Calculated properties

Task: estimate the PBE0-D3(BJ)/SMD//B3LYP-D4 result for the aqueous cleavage of the Si-O bond of Si(OH)3-OB(OH)3⁻ (a cluster model of borosilicate glass) by F⁻ with NH4⁺ (associative mechanism, 3 additional explicit waters, preformed etchant complex at 1 mol/L) (remark: this method missed its lab check).
Answer: Gibbs energy of the reactant complex relative to the separated reactants (25 °C) -2.6 kJ/mol, Gibbs energy of the first transition state relative to the separated reactants (Si-F forms, 25 °C) 49.8 kJ/mol, Gibbs energy of the first intermediate relative to the separated reactants (adduct, 25 °C) 38.2 kJ/mol, Gibbs energy of the second intermediate relative to the separated reactants (adduct, 25 °C) 40.0 kJ/mol, Gibbs energy of the third transition state relative to the separated reactants (Si-O breaks, 25 °C) 47.3 kJ/mol and Gibbs energy of the product complex relative to the separated reactants (25 °C) 21.8 kJ/mol

Q: What does DD-RSH-CAM give for the point defect Na(Al) in cubic ordered In0.25Al0.75As (P-43m, no. 215) (ordered phase of the alloy) (remark: not converged with the cell's size)?
A: The zero phonon line (electron capture at charge -1) is 1.34 eV, the relaxation energy (electron capture at charge -1) is 0.27 eV, the mean phonon energy (electron capture at charge -1) is 26 meV, the lower bound on the Huang Rhys factor (electron capture at charge -1) is 10.4, the classical barrier to nonradiative capture (electron capture at charge -1) is 1.06 eV and the emission peak if radiative (electron capture at charge -1) is 1.07 eV.

Q: What does RPBE on r2SCAN geometries give for one impact of a neutral 25 eV Ar atom on clean Ge(100) surface with the p(2×2) buckled-dimer reconstruction (normal incidence aimed 0.78 Å from one Ge and 1.28 Å from another, these lying 3.0 Å and 4.4 Å below the top respectively, slab at 0 K) (remark: not checked against measurements; not converged with the k-mesh; one trajectory, not a mean)?
A: The lasting energy change (of the relaxed slab and whatever left it, at rest, over the untouched slab and the free projectile) is 1.60 eV.

Task: estimate the r2SCAN on HSE06 geometries result for the point defect Pd(Ga) in GaAs (charge -1, spin 1, about C3v symmetry, nucleus: Ga with 4 As at 2.45 to 2.47 Å, 3.95 Å from the atom with the most spin, mean of 6 alike) (remark: the ground state is unsure; sensitive to the k-mesh; the isotropic part lacks core polarization; in a test radical the isotropic part was over 25% off the all-electron value).
Answer: isotropic ⁶⁹Ga hyperfine coupling a 24.7 MHz and axial ⁶⁹Ga hyperfine coupling b (A∥ = a + 2b) 2.78 MHz

Q: What does PBEsol on HSE06 geometries give for the point defect K(Ga) in GaN (charge 0, spin 1, about Cs symmetry, nucleus: Ga with 4 N at 1.94 to 2.00 Å, 4.95 Å from the atom with the most spin)?
A: The quadrupole coupling eQVzz/h of ⁶⁹Ga is 9.58 MHz and the net spin on the atom (in its Voronoi cell) is -0.001 electrons.

Task: estimate the r2SCAN+rVV10 result for zinc blende AlN with Mg on 6.25% of the cation sites and Mo on 2.08% of the cation sites (stress-free, one quasi-random Al44Mg3MoN48 cell) (remark: not checked against measurements).
Answer: lattice constant a 4.393 Å

Q: What does BEEF-vdW on rev-vdW-DF2 geometries give for an ordered monolayer of the carboxylic acid C11H5F17O2 (R-COOH → RCOO* + ½ H2, R = 1H,1H,2H,2H-perfluorodecyl) on Nb(110) (clean surface) (3.26 molecules/nm², 1 per cell) (remark: not checked against measurements)?
A: The work function of the uncoated surface is 4.68 eV.

Task: estimate the r2SCAN meta-GGA result for Zr-for-Ta substitution in amorphous Ir45Ta55 (site average) (remark: a learned potential made the glass).
Answer: Bader charge of Zr 1.29 e, Bader volume of Zr 12.8 Å³, magnetic moment of Zr 0 μB and distance from Zr to its nearest atom 2.66 Å

Task: estimate the DD-PBE0 on HSE06 geometries result for the point defect Co(i) in zinc-blende Si0.5Ge0.5 (ordered alloy, q = +1, S = 1, approximately Td symmetry).
Answer: net spin on all the Co atoms 1.65 electrons, net spin on all the Ge atoms 0.05 electrons and net spin on all the Si atoms 0.30 electrons

Q: What does r2SCAN with semicore states give for an O atom (bonded to 3 Ga at 1.84 to 1.94 Å) (the 3rd highest in coupling of 3 such) in glassy Ga2O3 (melt-quench model no. 5, without defects) (remark: such values missed their lab check; a learned potential made the glass)?
A: The quadrupole coupling C_Q of ¹⁷O is -4.81 MHz.

Task: estimate the RPBE result for a Cl adatom on Zn(0001) (remark: the same calculation in r2SCAN+rVV10 missed its lab check on barriers).
Answer: hopping diffusion barrier in the easiest direction 0.068 eV

Task: estimate the LAK on r2SCAN geometries result for an O atom (bonded to 2 In, 1 Ga and 1 Zn; 2.79 Å from the defect) at an O vacancy (charge +2; the missing O was bonded to 1 In and 2 Zn; nearest metals Zn at 2.0 Å, In at 2.2 Å, Zn at 2.4 Å, Ga at 2.7 Å and Ga at 2.7 Å) in glassy InGaZnO4 (remark: such values missed their lab check; a learned potential made the glass).
Answer: quadrupole coupling C_Q of ¹⁷O -1.52 MHz

Q: What does DFT (PBEsol) give for ZrO2:Tb (Pca2₁, 6.25% cation-site substitution, 1.56% of O sites vacant for charge balance) (no applied stress, Zr30Tb2O63 quasirandom supercell (one configuration), homogeneous reversal via polar-spacer layer interchange) (remark: not checked against measurements)?
A: The switching barrier is 20.8 meV per formula unit, the energy of the reversed state relative to the start, with the dopants left in place is 6.9 meV per formula unit and the spontaneous polarization (half the charge switched along c) is 48.6 μC/cm².

Task: estimate the r2SCAN meta-GGA result for wurtzite ZnO alloyed with Cd at 8.33% of the cation sites ((0001) film, εxx = εyy = -2%, single SQS cell (Zn44Cd4O48)) (remark: not checked against measurements).
Answer: static permittivity perpendicular to c (at fixed strain) 8.84 and static permittivity along c (at fixed strain) 9.57

Q: What does HSE06 on r2SCAN geometries give for an O atom (bonded to 2 In and 1 Ga; 2.79 Å from the defect) at an O vacancy holding one H (charge -1; as H on metal; the missing O was bonded to 1 In, 1 Ga and 2 Zn; nearest metals Zn at 1.8 Å, Zn at 1.9 Å, Ga at 2.1 Å, In at 2.4 Å and In at 3.4 Å) in amorphous 2:3:1 indium-gallium-zinc oxide (remark: such values missed their lab check; a learned potential made the glass; metals trap two of the electrons, and in HSE06 such forms are almost never as stable as charge +1)?
A: The quadrupole coupling C_Q of ¹⁷O is 6.15 MHz.

Task: estimate the optB88-vdW//rev-vdW-DF2 result for the conversion of adsorbed 1,3-cyclohexadiene into cyclo[CH2CHCHCHCHCH]* and H* on Rh(111) precovered with 3.0 CH2CHCH2/nm² (1.01 nm² cell, chd: 1,3-cyclohexadiene) (remark: the same calculation in rev-vdW-DF2 missed its lab check on clean surfaces' barriers; the barrier may be too high, as the path starts above the reactants' lowest state; the layer rearranges into a higher form than its reference, and a lower one may exist; the clean surface's value is doubtful).
Answer: energy of the transition state less that on the clean surface, both relative to the gas 1.29 eV

Task: estimate the optB88-vdW on rev-vdW-DF2 geometries result for an ordered monolayer of the thiol C11H22S (R-SH → RS* + ½ H2, R = undec-10-enyl) on Ta(110) (clean surface) (remark: this kind of calculation missed its lab check).
Answer: packing density with the lowest energy per molecule (out of 3.72, 4.35 and 5.21) 3.72 molecules/nm²

Q: What does r2SCAN+rVV10 give for Bi adatom at a close-packed Au(100) step?
A: The distance to the nearest Au atom (at the step's foot) is 2.84 Å, the Bader charge (at the step's foot) is 0.60 e and the magnitude of its Hirshfeld spin moment (at the step's foot) is 0.00 μB.

Q: What does r2SCAN with semicore states give for a Ga atom (bonded to 4 O at 1.79 to 1.88 Å) (the lower in coupling of 2 such) in non-crystalline Ga-Zn oxide of metal composition Ga:Zn = 1:5 (melt-quench model no. 5, without defects) (remark: such values missed their lab check; a learned potential made the glass)?
A: The quadrupole coupling C_Q of ⁷¹Ga is -14.5 MHz.

Q: What does binary-encounter-Bethe (BEB) theory on Hartree-Fock orbitals with an ωB97M-V threshold give for gaseous RuOBr3 (name: tribromooxoruthenium) (remark: not checked against measurements)?
A: The electron-impact ionization rate coefficient (Maxwellian electrons, kT = 2 eV) is 3.5e-16 m³/s.

Task: estimate the PBEsol + harmonic transition-state theory on rescaled r2SCAN geometries and vibrations result for carbon diffusing interstitially in cubic HfN (Fm-3m, no. 225) (stable configuration: substitutional C on the N sublattice plus the ejected N atom) (remark: not checked against measurements; most of the impurity would be trapped at vacancies, so a measured diffusivity would be lower; reaching this path from the most stable site may cost more).
Answer: log10 of the diffusivity in m²/s (100 °C) -39.2, log10 of the diffusivity in m²/s (400 °C) -24.8, log10 of the diffusivity in m²/s (800 °C) -18.1, activation energy of diffusion (Arrhenius slope at 400 °C) 2.39 eV and log10 of the diffusion prefactor D0 in m²/s (400 °C) -6.9

Q: What does r2SCAN+rVV10 give for the etch step *OH + *OH → *O + H2O(g) (H2O forming from OH and a neighbouring OH; once the site has reacted with 2 HF) on adsorbate-free RuO2(110) (1.18 nm² slab cell) (remark: other bonds change too; r2SCAN+rVV10's magnetism here may be an artefact; the initial surface may have a lower form)?
A: The zero-point correction to the reaction energy (to the separated products) is -0.17 eV.

Q: What does rev-vdW-DF2//r2SCAN+rVV10 give for a restructured α-cristobalite-phase SiO2(101) with NH2 present, after adsorbing 2.5 HF per square nanometre (1.63 nm² slab cell) (remark: the surface is metastable, as it has a lower form)?
A: The shift of the vacuum level from the unmodified surface (against the potential deep in the slab) is 0.85 eV.

Q: What does HISS give for V_As near the Al0.25Ga0.75As/GaAs(001) interface, with the Al0.25Ga0.75As pseudomorphic (2.1 Å deep in Al0.25Ga0.75As from interface 1, site coordinated by 1 Al and 3 Ga) (remark: one site in one model; shallow levels aren't counted)?
A: The stable charge with the Fermi level at the VBM of GaAs is 3 e and the stable charge with the Fermi level at the CBM of GaAs is -3 e.

Q: What does HSE06 on r2SCAN+rVV10 geometries give for a free-standing HfO2 slab (parent phase: tetragonal P42/nmc, orientation: (001), cation layers: 6) (indexed with a = 3.6 Å, b = 3.6 Å, c = 5.2 Å, coverage of 2 H2O per 25 Å² on each surface) (remark: not checked against measurements; the film left that phase as it relaxed, and what it became depends on the search; sensitive to the arrangement of H)?
A: The magnitude of the difference between its faces' vacuum levels is 0.00 eV.

Q: What does DD-PBE0 on HSE06 geometries give for the V(O)-Hf(Al) complex in corundum (Al2O3) (charge 0, spin 1/2, about C1 symmetry, nucleus: Al with 5 O at 1.85 to 2.00 Å, 3.15 Å from the atom with the most spin) (remark: the isotropic part lacks core polarization)?
A: The isotropic ²⁷Al hyperfine coupling a is -51.3 MHz and the axial ²⁷Al hyperfine coupling b (A∥ = a + 2b) is -2.41 MHz.

Task: estimate the result of a mean-field microkinetic model on optB88-vdW//rev-vdW-DF2 (worse than guessing on published processes) for thermal ALD of ScSi on Sc/Si-terminated ScSi(010) (axes c < a < b) from ScI3, then SiH2I2 (doses: 10 Pa for 2 s then 100 Pa for 10 s, with 5 s purges) (remark: this model missed its lab check; the model has no silicide that is richer in Si; no growth of ScSi; that may be false, as this functional puts deposition too far uphill).
Answer: net Sc growth per cycle (200 °C) 0.00 atoms/nm², net Sc growth per cycle (300 °C) 0.00 atoms/nm² and net Sc growth per cycle (400 °C) 0.00 atoms/nm²

Task: estimate the harmonic transition-state theory on rev-vdW-DF2 result for the reaction RuF5* → RuF4* + F* on Ru(0001) precovered with 5.9 CH3 per nm² (1.02 nm² cell) (remark: this method missed its lab check on clean surfaces' barriers; may be too fast, as any rise to the separated fragments isn't counted).
Answer: log10 of the forward rate constant in s⁻¹ (200 °C) 5.7, log10 of the forward rate constant in s⁻¹ (300 °C) 7.0, log10 of the forward rate constant in s⁻¹ (400 °C) 7.9 and log10 of the reaction probability per collision from the gas (300 °C, if the layer doesn't block it) 0.0

Task: estimate the BEEF-vdW on rev-vdW-DF2 geometries result for an ordered monolayer of the carboxylic acid C12H24O2 (R-COOH → RCOO* + ½ H2, R = undecyl) on bare Al(111) (4.84 molecules per nm², 1 per cell) (remark: not checked against measurements).
Answer: work function of the uncoated surface 4.32 eV

Task: estimate the DFT (PBEsol) result for the point defect Au(i) in cubic BN (lowest-energy state along the hop path) (remark: not checked against measurements).
Answer: lowest principal value of the elastic dipole (positive if it expands the crystal) (charge +1, Fermi level at the valence band top) 45.1 eV, middle principal value of the elastic dipole (positive if it expands the crystal) (charge +1, Fermi level at the valence band top) 48.6 eV and highest principal value of the elastic dipole (positive if it expands the crystal) (charge +1, Fermi level at the valence band top) 79.8 eV

Q: What does r2SCAN ΔSCF on r2SCAN+rVV10 geometries give for an N atom (bonded to 2 C and Si; one of 3 alike) of intact adsorbed SiH(NMe2)3 on adsorbate-free Co (0001) facet (surface coverage 1.19 nm⁻²) (remark: not checked against measurements; at best metastable, as a reacted form is lower; the hole is probably overscreened in this small cell)?
A: The core-level N 1s binding-energy shift (relative to N bonded to 2 C and Si in gaseous SiH(NMe2)3, after adding the adsorbate-free surface's work function) is 0.17 eV and the final-state (screening) part of the N 1s shift (relative to N bonded to 2 C and Si in gaseous SiH(NMe2)3, after adding the adsorbate-free surface's work function) is -1.69 eV.

Task: estimate the B2GP-PLYP-D3(BJ)//ωB97X-D3(BJ) result for the gas-phase ion-pair formation e⁻ + HfCl2(NMe2)2 → HfCl2(NMe2)⁻ + NMe2⁺ (rearranged) + e⁻ (remark: not checked against measurements).
Answer: thermochemical threshold energy at 0 K 9.14 eV